Relaxed structures from a DFT study of Al on C's site next to Be on C's site in C (Fd-3m)

They can include metastable forms and reference structures, such as a clean host or a free molecule. Learned potentials proposed many of the starting structures, and made any amorphous part.

A periodic cell (AlBeC254, net moment 1 μB), relaxed in DD-r2SCAN (17.3% exact exchange):
256
Lattice="-7.0916 7.0916 7.0916 7.0916 -7.0916 7.0916 7.0916 7.0916 -7.0916" pbc="T T T"
C 5.316 7.088 -5.315
C 4.429 6.203 -4.43
C 6.179 7.985 -4.396
C 4.425 9.751 -4.426
C 7.864 6.112 -4.34
C 5.313 5.315 -3.542
C 8.854 5.321 -3.548
C 3.542 7.091 -3.544
C 7.07 7.093 -3.518
C 5.3 8.864 -3.523
C 9.75 2.661 -2.661
C 4.43 4.43 -2.658
C 7.974 4.421 -2.648
C 6.187 6.199 -2.635
C 4.42 7.978 -2.647
C 7.093 1.772 -1.772
C 5.323 3.546 -1.773
C 8.864 3.542 -1.77
C 3.546 5.323 -1.773
C 7.09 5.317 -1.765
C 5.309 7.093 -1.76
C 3.539 8.86 -1.769
C 9.75 0.887 -0.886
C 0.916 2.68 -0.908
C 4.441 2.662 -0.889
C 7.978 2.657 -0.884
C 2.666 4.44 -0.887
C 6.206 4.432 -0.882
C 4.43 6.207 -0.88
C 2.656 7.976 -0.884
C 4.432 9.746 -0.885
C 2.66 11.49 -0.917
C 7.091 0.002 0.002
C 10.634 -0.002 0.001
C 1.89 1.808 -0.035
C 5.321 1.773 0
C 8.864 1.772 0.001
C 12.396 1.768 0.005
C 7.093 3.545 0.001
C 0.005 3.563 0.005
C 3.568 3.567 0.001
C 1.775 5.323 0
C 5.324 5.325 0.003
C 0 7.091 0
C 3.543 7.092 0.003
C 1.771 8.861 0
C 3.547 10.628 -0.006
C 1.79 12.364 -0.047
Be 0.351 1.412 0.36
C 6.203 -0.886 0.886
C 9.748 -0.886 0.89
C 4.432 0.886 0.887
C 7.977 0.886 0.887
C 11.52 0.881 0.891
C -0.907 2.683 0.918
C 2.698 2.689 0.884
C 6.208 2.66 0.887
C 9.75 2.659 0.886
C 0.892 4.439 0.892
C 4.445 4.445 0.887
C 7.979 4.432 0.886
C -0.887 6.206 0.886
C 2.66 6.207 0.888
C 6.209 6.209 0.887
C 0.886 7.977 0.886
C 4.431 7.978 0.888
C 2.659 9.747 0.884
C 0.889 11.508 0.876
Al 1.508 0.319 1.454
C 7.089 -1.771 1.773
C 5.314 0.002 1.771
C 8.863 0 1.773
C 3.571 1.806 1.79
C 7.091 1.771 1.771
C 10.634 1.772 1.775
C 8.864 3.544 1.771
C 1.777 3.553 1.779
C 5.331 3.558 1.774
C 0 5.323 1.775
C 3.548 5.323 1.774
C 7.095 5.321 1.772
C -1.773 7.091 1.771
C 1.773 7.092 1.772
C 5.319 7.093 1.773
C 0.001 8.862 1.771
C 3.545 8.864 1.772
C 1.771 10.634 1.769
C -0.021 12.383 1.771
C -0.029 1.81 1.891
C 4.414 -0.875 2.648
C 2.652 11.529 2.648
C 6.2 -2.657 2.657
C 9.749 -2.659 2.659
C 7.975 -0.885 2.658
C 6.203 0.887 2.658
C 9.748 0.883 2.658
C 2.697 0.992 2.739
C 0.883 2.693 2.703
C 4.453 2.68 2.663
C 7.977 2.654 2.654
C -0.887 4.442 2.667
C 2.662 4.439 2.664
C 6.212 4.436 2.656
C 9.75 4.431 2.657
C 0.888 6.208 2.66
C 4.432 6.207 2.658
C -0.883 7.977 2.655
C 2.658 7.978 2.658
C 0.886 9.748 2.658
C -0.905 11.499 2.665
C 3.541 -3.541 3.541
C 7.09 -3.543 3.543
C 5.308 -1.767 3.54
C 8.863 -1.77 3.542
C 3.536 0.024 3.545
C 7.089 0 3.544
C 5.322 1.776 3.548
C 8.863 1.766 3.541
C 7.093 3.539 3.538
C 10.634 3.543 3.545
C -1.773 5.322 3.546
C 1.773 5.324 3.55
C 5.319 5.319 3.542
C 8.865 5.315 3.54
C 0.004 7.092 3.543
C 3.542 7.092 3.543
C 7.091 7.089 3.541
C -1.768 8.861 3.539
C 1.773 8.864 3.545
C 5.316 8.864 3.544
C -0.002 10.63 3.548
C 1.79 1.82 3.592
C 0.001 3.569 3.57
C 3.55 3.557 3.554
C 6.203 -4.43 4.429
C 4.427 -2.655 4.428
C 7.978 -2.653 4.426
C 2.652 -0.875 4.427
C 6.2 -0.885 4.429
C 9.749 -0.886 4.432
C 0.889 0.896 4.448
C 4.436 0.889 4.441
C 7.976 0.883 4.43
C 9.748 2.648 4.424
C -0.89 2.664 4.443
C 6.207 2.656 4.431
C -2.658 4.43 4.428
C 0.886 4.448 4.448
C 4.434 4.436 4.435
C 7.978 4.416 4.417
C -0.88 6.208 4.429
C 2.658 6.208 4.434
C 6.205 6.197 4.423
C -2.647 7.977 4.419
C 0.888 7.979 4.432
C 4.426 7.977 4.426
C -0.885 9.747 4.433
C -4.425 9.751 4.424
C 2.66 2.69 4.466
C 5.317 -3.545 5.317
C 8.876 -3.53 5.303
C 3.541 -1.769 5.314
C 7.09 -1.771 5.316
C 1.771 0.004 5.322
C 5.319 0.003 5.321
C 8.862 -0.001 5.318
C -0.002 1.777 5.328
C 3.547 1.779 5.328
C 7.091 1.769 5.318
C -1.774 3.546 5.323
C 5.317 3.541 5.318
C 8.866 3.526 5.301
C 1.774 3.564 5.339
C -3.542 5.311 5.308
C 0.002 5.326 5.325
C 3.542 5.32 5.321
C 7.093 5.294 5.295
C -1.761 7.09 5.307
C 1.772 7.093 5.32
C 5.304 7.08 5.303
C -3.524 8.863 5.297
C 3.544 8.864 5.317
C 4.43 -4.431 6.203
C 2.658 -2.658 6.204
C 6.203 -2.656 6.203
C 0.886 -0.885 6.208
C 4.43 -0.885 6.203
C 7.977 -0.886 6.204
C -0.888 0.888 6.212
C 2.659 0.889 6.209
C 6.206 0.884 6.206
C 0.886 2.664 6.213
C 4.432 2.658 6.21
C 7.978 2.651 6.2
C -0.885 4.433 6.208
C 2.656 4.44 6.216
C 6.202 4.421 6.2
C -2.639 6.201 6.184
C 0.886 6.21 6.21
C 4.425 6.198 6.205
C 7.975 6.161 6.172
C 6.185 7.946 6.181
C -4.394 7.98 6.175
C -0.884 7.978 6.204
C 3.544 -3.544 7.092
C 1.773 -1.773 7.092
C 5.316 -1.771 7.092
C 0.001 0.002 7.094
C 3.545 0 7.092
C -1.773 1.772 7.094
C 1.771 1.773 7.095
C 5.318 1.77 7.092
C -0.001 3.547 7.095
C 3.539 3.542 7.096
C 7.089 3.536 7.087
C -1.769 5.316 7.088
C 1.772 5.324 7.098
C 5.3 5.296 7.092
C 7.063 6.973 7.055
C -3.521 7.075 7.058
C -4.394 6.125 7.872
C 4.426 -2.653 7.979
C 2.658 -0.885 7.978
C 0.886 0.887 7.979
C 4.431 0.885 7.978
C -0.886 2.658 7.98
C 2.656 2.657 7.98
C 6.204 2.653 7.977
C -2.656 4.424 7.976
C 0.884 4.434 7.981
C 4.42 4.42 7.978
C 6.179 6.169 7.971
C -3.556 5.32 8.841
C 5.304 -3.53 8.876
C 3.542 -1.77 8.864
C 1.773 0 8.864
C 0 1.773 8.865
C 3.543 1.77 8.864
C -1.772 3.543 8.862
C 1.771 3.546 8.865
C 5.309 3.533 8.863
C 3.542 5.316 8.865
C 0.888 -0.887 9.748
C 4.432 -0.886 9.749
C -0.887 0.887 9.75
C 2.66 0.885 9.749
C -2.662 2.661 9.749
C 4.43 2.653 9.749
C 0.885 2.66 9.75
C 3.548 -0.001 10.633
C 1.775 1.773 10.633
C 3.546 3.546 10.633
C 2.662 -0.891 11.517
C 0.892 0.881 11.517
C 1.777 -0.006 12.403
C 0.005 1.768 12.393

A periodic cell (AlBeC254, charge -1), relaxed in DD-r2SCAN (17.3% exact exchange):
256
Lattice="-7.0916 7.0916 7.0916 7.0916 -7.0916 7.0916 7.0916 7.0916 -7.0916" pbc="T T T"
C 7.083 5.324 -5.32
C 5.314 7.087 -5.311
C 6.203 4.433 -4.431
C 4.43 6.201 -4.427
C 7.947 6.233 -4.432
C 6.194 7.985 -4.428
C 4.428 9.751 -4.429
C 3.546 3.546 -3.545
C 7.092 3.549 -3.542
C 5.316 5.318 -3.543
C 3.544 7.091 -3.543
C 7.072 7.108 -3.547
C 5.312 8.869 -3.545
C 6.203 2.66 -2.658
C 4.43 4.432 -2.659
C 7.969 4.434 -2.657
C 2.658 6.205 -2.658
C 6.198 6.208 -2.658
C 4.429 7.979 -2.657
C 2.659 9.752 -2.657
C 9.685 2.595 -2.539
C 3.545 1.777 -1.778
C 7.083 1.771 -1.767
C 1.774 3.544 -1.773
C 5.316 3.548 -1.773
C 3.545 5.318 -1.773
C 7.085 5.32 -1.771
C 1.773 7.094 -1.771
C 5.315 7.092 -1.773
C 3.545 8.866 -1.771
C 1.773 10.637 -1.771
C 10.615 1.735 -1.731
C 8.825 3.525 -1.731
C 6.2 0.887 -0.888
C 11.525 2.617 -0.857
C 0.893 2.652 -0.886
C 4.43 2.664 -0.89
C 7.947 2.659 -0.858
C 2.658 4.433 -0.886
C 6.198 4.433 -0.883
C 9.708 4.435 -0.857
C 0.886 6.206 -0.885
C 4.429 6.204 -0.887
C 7.967 6.208 -0.883
C 2.66 7.98 -0.882
C 6.202 7.979 -0.889
C 0.888 9.753 -0.882
C 3.542 0.016 -0.018
C 10.634 -0.018 0.017
C 1.775 1.774 -0.001
C 5.314 1.78 -0.004
C 8.856 1.766 0.012
C 12.407 1.75 0.022
C 0.012 3.536 0.014
C 3.544 3.548 0
C 7.072 3.544 0.017
C 10.631 3.541 0.005
C 1.773 5.32 0.003
C 5.315 5.318 0.001
C 8.84 5.316 0.022
C 0 7.093 0.002
C 3.548 7.089 -0.002
C 7.087 7.092 0.001
C 1.778 8.871 0.01
C -0.001 14.18 0.001
C 13.292 -0.888 0.888
C 0.883 0.891 0.885
C 4.43 0.901 0.872
C 7.975 0.884 0.891
C 11.522 0.872 0.901
C -0.888 2.652 0.895
C 2.659 2.662 0.887
C 6.194 2.663 0.894
C 9.746 2.656 0.893
C 0.891 4.431 0.893
C 4.429 4.434 0.888
C 7.962 4.432 0.901
C -0.887 6.206 0.888
C 2.66 6.209 0.889
C 6.202 6.202 0.888
C 0.89 7.983 0.892
C 4.432 7.971 0.88
C -0.884 9.753 0.889
C 2.67 9.763 0.901
C 0.878 11.525 0.88
C 3.524 -1.731 1.736
C 10.637 -1.779 1.778
C 1.765 0.011 1.767
C 5.315 0.021 1.751
C 8.866 -0.002 1.775
C -0.003 1.774 1.776
C 3.543 1.778 1.77
C 7.088 1.776 1.775
C 10.635 1.77 1.778
C -1.775 3.544 1.776
C 1.774 3.548 1.776
C 5.312 3.546 1.778
C 8.86 3.545 1.778
C 0.001 5.32 1.775
C 3.545 5.32 1.775
C 7.085 5.315 1.781
C -1.773 7.094 1.775
C 1.778 7.101 1.78
C 5.323 7.084 1.772
C 0.008 8.871 1.78
C 3.572 8.869 1.778
C -1.773 10.637 1.775
C 1.776 10.665 1.778
C 2.594 -2.539 2.596
C 4.434 -0.858 2.618
C 7.984 -0.887 2.653
C 2.654 0.892 2.656
C 6.203 0.894 2.653
C 9.75 0.886 2.662
C 0.885 2.662 2.66
C 4.428 2.662 2.661
C 7.976 2.66 2.662
C -0.888 4.433 2.66
C 2.659 4.434 2.661
C 6.2 4.432 2.665
C 9.75 4.429 2.663
C -2.66 6.205 2.66
C 0.888 6.209 2.662
C 4.432 6.205 2.661
C 7.983 6.195 2.663
C 6.231 7.948 2.66
C -0.884 7.98 2.662
C 2.67 7.992 2.672
C -2.659 9.752 2.661
C 0.9 9.763 2.672
C 5.35 -1.74 3.426
C 8.866 -1.774 3.545
C 1.734 -1.731 3.526
C 3.54 0.004 3.542
C 7.104 0.014 3.537
C 1.769 1.777 3.545
C 5.317 1.776 3.545
C 8.866 1.776 3.548
C -3.547 3.546 3.548
C -0.002 3.548 3.546
C 3.544 3.547 3.546
C 7.09 3.545 3.549
C -1.775 5.318 3.546
C 1.773 5.32 3.546
C 5.317 5.317 3.548
C 8.868 5.313 3.547
C -3.545 7.091 3.546
C -0.004 7.089 3.55
C 3.548 7.093 3.55
C 7.107 7.073 3.544
C -1.773 8.866 3.546
C 1.776 8.869 3.574
Al 3.786 -3.305 3.788
C 7.981 -2.665 4.427
C 2.616 -0.858 4.436
C 6.222 -0.869 4.402
C 0.87 0.9 4.432
C 4.425 0.89 4.427
C 7.983 0.892 4.432
C -0.892 2.664 4.432
C 2.659 2.662 4.43
C 6.204 2.66 4.434
C -2.661 4.432 4.432
C 0.886 4.434 4.43
C 4.431 4.432 4.433
C 7.978 4.43 4.434
C -4.429 6.201 4.432
C -0.889 6.204 4.431
C 2.659 6.205 4.434
C 6.207 6.199 4.433
C -2.659 7.979 4.43
C 0.878 7.971 4.434
C 4.433 7.971 4.435
C -4.431 9.751 4.43
Be 4.911 -2.179 4.913
C 7.102 -1.779 5.314
C 1.749 0.021 5.317
C 5.312 0.012 5.314
C -0.006 1.78 5.315
C 3.543 1.776 5.319
C 7.093 1.774 5.32
C -1.775 3.548 5.318
C 1.776 3.546 5.314
C 5.317 3.546 5.319
C -3.545 5.318 5.318
C -0.001 5.318 5.317
C 3.546 5.317 5.318
C 7.09 5.316 5.319
C -5.313 7.087 5.316
C -1.775 7.092 5.317
C 1.77 7.084 5.324
C 5.319 7.086 5.32
C 5.35 -3.666 5.352
C 3.424 -1.74 5.352
C 6.222 -2.691 6.223
C 4.4 -0.869 6.223
C 2.651 0.894 6.205
C 6.205 0.887 6.207
C -2.66 2.66 6.205
C 0.892 2.663 6.196
C 4.432 2.66 6.206
C -4.433 4.433 6.205
C -0.885 4.433 6.2
C 2.663 4.432 6.202
C 6.202 4.43 6.204
C -2.66 6.208 6.2
C 0.886 6.202 6.204
C 4.431 6.199 6.209
C 7.977 6.203 6.202
C 2.658 7.948 6.233
C -4.43 7.985 6.196
C 6.207 7.968 6.209
C 5.312 -1.779 7.104
C 3.535 0.014 7.106
C -1.769 1.771 7.085
C 1.773 1.776 7.09
C 5.318 1.774 7.095
C -3.544 3.549 7.094
C 0.015 3.544 7.074
C 3.547 3.545 7.092
C 7.088 3.549 7.09
C -5.322 5.324 7.085
C -1.773 5.32 7.086
C 1.779 5.315 7.087
C 5.317 5.316 7.092
C -0.001 7.092 7.089
C -0.86 2.659 7.949
C -4.434 6.233 7.949
C 4.425 -2.665 7.983
C 2.651 -0.887 7.986
C 0.89 0.884 7.977
C 4.43 0.892 7.985
C 2.661 2.66 7.978
C -2.658 4.434 7.971
C 0.899 4.432 7.964
C 4.432 4.43 7.98
C -0.885 6.208 7.969
C 2.661 6.195 7.985
C -1.733 3.525 8.827
C 0.02 5.316 8.842
C 3.543 -1.774 8.868
C 1.773 -0.002 8.868
C 0.01 1.766 8.858
C 3.546 1.776 8.868
C 1.776 3.545 8.862
C -2.541 2.595 9.687
C 0.891 2.656 9.748
C -0.859 4.435 9.71
C 2.661 0.886 9.752
C 2.661 4.429 9.752
C -1.733 1.735 10.617
C 1.776 1.77 10.637
C 0.003 3.541 10.633
C 0.899 0.872 11.524
C -0.859 2.618 11.527
C 0.02 1.75 12.408

A periodic cell (AlBeC254, charge +1, net moment 2 μB), relaxed in r2SCAN:
256
Lattice="-7.1201 7.1201 7.1201 7.1201 -7.1201 7.1201 7.1201 7.1201 -7.1201" pbc="T T T"
C 7.905 6.153 -4.373
C 6.199 8.014 -4.412
C 5.331 5.335 -3.555
C 8.884 5.345 -3.565
C 7.091 7.116 -3.532
C 5.317 8.9 -3.536
C 9.787 2.672 -2.672
C 4.445 4.448 -2.667
C 8.003 4.44 -2.66
C 4.436 8.01 -2.657
C 6.208 6.222 -2.645
C 7.122 1.779 -1.78
C 5.344 3.561 -1.781
C 8.898 3.558 -1.778
C 3.559 5.344 -1.779
C 7.116 5.338 -1.773
C 5.328 7.121 -1.767
C 3.552 8.897 -1.774
C 9.787 0.891 -0.89
C 0.919 2.694 -0.914
C 4.459 2.673 -0.893
C 8.009 2.669 -0.888
C 11.565 2.673 -0.893
C 6.23 4.449 -0.885
C 2.676 4.459 -0.89
C 4.445 6.232 -0.883
C 8.008 6.23 -0.887
C 2.665 8.009 -0.886
C 6.227 8.01 -0.884
C 4.449 9.786 -0.888
C 2.677 11.545 -0.911
C 7.121 0.002 0.001
C 1.897 1.814 -0.034
C 5.347 1.783 -0.003
C 8.899 1.78 0
C 12.438 1.776 0.005
C 0.003 3.581 0.005
C 3.582 3.582 0
C 7.122 3.56 0.001
C 10.676 3.562 0
C 1.781 5.345 0
C 5.344 5.347 0.003
C -0.001 7.12 0
C 3.556 7.121 0.004
C 1.777 8.898 0.001
C 5.338 8.9 0.003
C 3.56 10.673 -0.002
C 1.782 12.432 -0.028
Be 0.321 1.458 0.323
C 6.232 -0.89 0.889
C 9.786 -0.891 0.892
C 4.462 0.892 0.888
C 8.009 0.89 0.89
C 11.561 0.885 0.896
C -0.916 2.694 0.921
C 2.707 2.7 0.886
C 6.234 2.672 0.89
C 9.787 2.67 0.89
C 0.894 4.458 0.896
C 4.462 4.463 0.891
C 8.01 4.451 0.89
C 2.669 6.233 0.892
C 6.232 6.234 0.891
C 0.889 8.009 0.89
C 4.448 8.011 0.892
C 2.668 9.787 0.889
C 0.886 11.557 0.888
Al 1.441 0.337 1.443
C 7.119 -1.779 1.78
C 5.341 0.002 1.778
C 8.897 0 1.78
C 12.452 -0.005 1.785
C 3.587 1.808 1.784
C 7.121 1.779 1.779
C 10.674 1.78 1.783
C 1.783 3.567 1.785
C 5.352 3.57 1.779
C 8.899 3.56 1.779
C -0.002 5.345 1.783
C 3.562 5.345 1.781
C 7.122 5.342 1.779
C 1.778 7.121 1.78
C 5.339 7.121 1.78
C -0.001 8.898 1.779
C 3.558 8.9 1.78
C 1.776 10.678 1.778
C -0.029 12.432 1.784
C -0.035 1.814 1.898
C 6.226 -2.668 2.668
C 9.787 -2.67 2.669
C 4.443 -0.881 2.661
C 8.008 -0.889 2.669
C 11.563 -0.893 2.673
C 6.232 0.891 2.67
C 9.786 0.888 2.671
C 2.746 0.994 2.747
C 0.884 2.7 2.708
C 4.474 2.691 2.678
C 8.01 2.667 2.667
C 11.56 2.67 2.678
C 9.788 4.45 2.668
C -0.892 4.459 2.678
C 2.672 4.456 2.673
C 6.236 4.453 2.669
C 0.891 6.233 2.671
C 4.449 6.232 2.669
C -0.888 8.009 2.667
C 2.667 8.011 2.669
C 0.888 9.787 2.67
C 4.446 9.792 2.668
C -0.912 11.545 2.678
C 2.659 11.575 2.661
C 3.554 -3.554 3.556
C 7.119 -3.558 3.558
C 5.333 -1.776 3.556
C 8.898 -1.777 3.557
C 3.553 0.015 3.555
C 7.119 0 3.559
C 10.674 -0.001 3.563
C 1.782 1.808 3.588
C 5.345 1.782 3.562
C 8.897 1.776 3.558
C -0.002 3.582 3.584
C 3.563 3.567 3.565
C 7.121 3.554 3.553
C 10.674 3.56 3.561
C -1.781 5.344 3.561
C 1.779 5.345 3.563
C 5.339 5.339 3.556
C 8.899 5.337 3.556
C 0.002 7.121 3.558
C 3.555 7.121 3.557
C 7.119 7.117 3.556
C -1.776 8.897 3.553
C 1.779 8.9 3.559
C 5.336 8.9 3.558
C -0.004 10.673 3.562
C 6.226 -4.447 4.446
C 4.444 -2.666 4.446
C 8.01 -2.663 4.443
C 2.659 -0.881 4.445
C 6.226 -0.888 4.448
C 8.008 0.888 4.45
C 9.787 2.663 4.447
C -2.669 4.448 4.447
C 8.009 4.437 4.438
C -0.884 6.232 4.447
C 6.229 6.223 4.441
C -2.658 8.01 4.438
C 0.89 8.011 4.45
C 4.442 8.009 4.443
C 9.787 -0.889 4.451
C 0.886 0.892 4.463
C 4.459 0.896 4.46
C -0.895 2.673 4.46
C 2.677 2.691 4.475
C 6.233 2.669 4.451
C 0.889 4.463 4.463
C 4.451 4.453 4.453
C 2.668 6.232 4.451
C -0.89 9.786 4.451
C 5.337 -3.559 5.339
C 8.912 -3.543 5.324
C 3.554 -1.776 5.335
C 7.119 -1.778 5.338
C 1.776 0.002 5.343
C 5.341 0.001 5.342
C 8.897 0 5.341
C -0.004 1.783 5.348
C 3.56 1.782 5.347
C 7.119 1.777 5.34
C 8.897 3.547 5.33
C -1.783 3.561 5.345
C 5.337 3.555 5.339
C -3.557 5.335 5.333
C 0.001 5.347 5.346
C 3.554 5.339 5.341
C 7.118 5.317 5.319
C -1.769 7.121 5.33
C 1.779 7.121 5.341
C 5.322 7.107 5.324
C -3.538 8.9 5.319
C 3.556 8.9 5.338
C 1.777 3.57 5.353
C 2.667 -2.668 6.228
C 6.226 -2.666 6.227
C 4.446 -0.888 6.228
C 8.008 -0.889 6.23
C 2.668 0.891 6.233
C 6.23 0.889 6.232
C 0.888 2.672 6.236
C 4.449 2.669 6.235
C 8.008 2.664 6.228
C -0.887 4.449 6.232
C 6.225 4.44 6.227
C 2.667 4.453 6.237
C -2.646 6.222 6.21
C 0.89 6.234 6.234
C 4.44 6.223 6.23
C 8.004 6.192 6.2
C -4.413 8.014 6.2
C -0.886 8.01 6.228
C 6.204 7.979 6.206
C 1.779 -1.779 7.12
C 5.336 -1.778 7.12
C -0.001 0.002 7.123
C 3.558 0 7.12
C 1.777 1.779 7.123
C 5.338 1.777 7.121
C -0.001 3.56 7.123
C 3.552 3.554 7.123
C 7.116 3.552 7.117
C -1.775 5.338 7.118
C 1.777 5.342 7.124
C 5.317 5.317 7.12
C 7.085 7.002 7.087
C -3.533 7.116 7.092
C 3.554 7.117 7.12
C -4.375 6.153 7.907
C 4.442 -2.663 8.011
C 2.667 -0.889 8.01
C 6.228 -0.889 8.01
C 0.889 0.89 8.011
C 4.448 0.888 8.01
C -0.89 2.669 8.011
C 2.665 2.667 8.011
C 6.227 2.664 8.01
C -2.661 4.44 8.005
C 4.436 4.437 8.011
C 0.888 4.451 8.012
C 6.199 6.192 8.006
C 5.322 -3.543 8.914
C 3.555 -1.777 8.9
C 1.778 0 8.899
C 5.339 0 8.899
C -0.001 1.78 8.9
C 3.556 1.776 8.899
C 5.328 3.547 8.899
C -1.78 3.558 8.9
C 1.777 3.56 8.9
C -3.567 5.345 8.886
C 3.554 5.337 8.901
C 0.891 -0.891 9.788
C 4.449 -0.889 9.788
C -0.892 0.891 9.789
C 2.669 0.888 9.788
C 0.888 2.67 9.789
C 4.445 2.663 9.789
C 3.562 -0.001 10.676
C 1.781 1.78 10.676
C 3.559 3.56 10.676
C 2.672 -0.893 11.564
C 0.894 0.885 11.563
C 2.676 2.67 11.562
C 0.003 1.776 12.439
C 1.783 -0.005 12.453
